First-principles data

Calculations on Hf diffusing interstitially in wurtzite BeO (P6₃mc, No. 186) (path: the lowest for long-range travel within one plane, charge +2) with HSE06 (remark: a rival form or path lies close; not checked against measurements) yield a lowest eigenvalue of the saddle-point elastic dipole tensor relative to the orientation-averaged ground state (positive for lattice expansion) of -2.4 eV, an intermediate principal component of the activation elastic dipole, saddle point minus orientation-averaged ground state (positive if it expands the crystal) of -1.3 eV and a highest principal value of the activation elastic dipole tensor (saddle point minus orientation-averaged ground state, positive for expansion) of 20.4 eV.
Calculations on an O atom (of a hydroxyl; neighbours Ga at 1.84 Å (which has 4 O), Zn at 2.08 Å (4 O); H at 0.981 Å; 0.98 Å from the defect) at interstitial H (charge +1; as a hydroxyl; nearest metals Ga at 2.4 Å, Zn at 2.5 Å, Ga at 3.0 Å, Ga at 3.1 Å and Ga at 3.2 Å) in amorphous Ga-Zn mixed oxide with a molar Ga-to-Zn ratio of 5:1 with r2SCAN (remark: such values missed their lab check; a learned potential made the glass) yield a ¹⁷O quadrupole coupling C_Q (eQV_zz/h) of -5.96 MHz and an asymmetry parameter of the nuclear quadrupole interaction of 0.65.
With ωB97M-V//ωB97X-D3(BJ), we obtain for the reactant-complex minimum on the gas-phase potential energy surface for the oxidative addition CoCl₂ + N₂H₄ → Co(NH₂)₂Cl₂ (quartet state) (remark: not checked against measurements) an enthalpy minus the summed enthalpies of the isolated reactants, all at 298 K of -121.5 kJ mol⁻¹.
Calculations on a substitutional Se dopant in cubic diamond (C) (net magnetization 0 μB (q = 0), 1 μB (q = -1), metastable geometry for q = 0) with HISS (remark: such values missed their lab check) yield a PL band width W(0 K) for hole capture by the -1 state of 0.45 eV.
Calculations on monoclinic Hf₀.₂₅Zr₀.₇₅O₂, space group P21/c, doped with strontium (6.25% of cation sites) and containing 3.12% compensating oxygen vacancies (fully relaxed, single Zr₂₃Hf₇Sr₂O₆₂ SQS) with PBEsol (remark: not checked against measurements) yield a ⟨ε_∞⟩ of 5.10.
With r2SCAN, we obtain for a Pb-for-Cd substitution in zinc-blende CdS a Pb–S nearest-neighbour bond length for charge +2 of 2.52 Å and a distance of the Pb atom from the lattice site, charge +2 of 0.03 Å.
Calculations on the gas-phase dissociative electron attachment e⁻ + Ti(OMe)4(SMe2) → Ti(OMe)3(SMe2)⁻ (as loosely held pieces) + OCH3 with r2SCAN-D4//ωB97X-D3(BJ) (remark: not checked against measurements) yield a thermochemical reaction threshold ΔE(0 K) of 4.10 eV.
Calculations on the CCCC(CF₃)O* → CCCC(CF₂)O* + F* step on the (101) face of Al/Cu-terminated θ-CuAl₂ with harmonic transition-state theory on RPBE//rev-vdW-DF2 (remark: the surface itself rearranges) yield a log10 k_f(200 °C) in s⁻¹ of 6.8, a log10 k_f(300 °C) in s⁻¹ of 7.8, a log10 k_f(400 °C) in s⁻¹ of 8.6 and a log₁₀(k_−1/s⁻¹), reverse step, per site with θ = 1 for each reacting adsorbate, T = 300 °C of -2.9.
Calculations on an O atom (neighbours In at 2.08 Å (which has 5 O), In at 2.08 Å (6 O), Zn at 2.15 Å (5 O), In at 2.50 Å (5 O); 3.76 Å from the defect) at an O vacancy (charge 0; the missing O was bonded to 3 In and 1 Ga; nearest metals In at 1.7 Å, In at 2.3 Å, Ga at 2.5 Å, Ga at 2.8 Å and In at 2.8 Å) in amorphous indium gallium zinc oxide with an atomic ratio of In:Ga:Zn = 2:3:1 with r2SCAN with half a core hole (remark: such values missed their lab check; a learned potential made the glass) yield a change in oxygen K-edge X-ray absorption onset energy from that of the same atom without the defect of -1.27 eV and a defect-induced shift of the same atom's O K-edge absorption centroid of -0.44 eV.
With PBEsol on HSE06 geometries, we obtain for a Bi-for-In substitution in bixbyite In₂O₃ (charge +1, spin 1/2, on the In site with 6 O at a mean 2.19 Å, about C2 symmetry, nucleus: In with 6 O at 2.12 to 2.26 Å, 3.42 Å from the atom with the most spin, mean of 2 alike) a local spin population from Voronoi analysis of 0.001 electrons.
Calculations on amorphous Ru65Ti35 (melt-quenched) with r2SCAN on PBEsol geometries (remark: one sample is partly crystalline; a learned potential made the glass) yield an approx. PDOS_Ru(E_F)/ΣPDOS(E_F) of 75 % and an approx. PDOS_Ti(E_F)/ΣPDOS(E_F) of 25 %.
Calculations on a P-stacked bilayer of GaSe-type InTe on the sliding path AbbA/BccB → AbbA/CaaC (registry given bottom first, anions in caps) with LDA (remark: not checked against measurements) yield a lattice parameter fixed to that of the isolated monolayer of 4.236 Å, a change in the electrostatic potential step (top vacuum minus bottom vacuum) of 112.3 mV, a switchable P_2D (half the absolute change in vertical dipole per area) of 0.497 pC/m, a barrier to relative in-plane translation of the layers of 28.77 meV per unit cell, a barrier height per unit area along the sliding path of 1.851 meV/Å² and a peak shear stress between the layers of 387 MPa.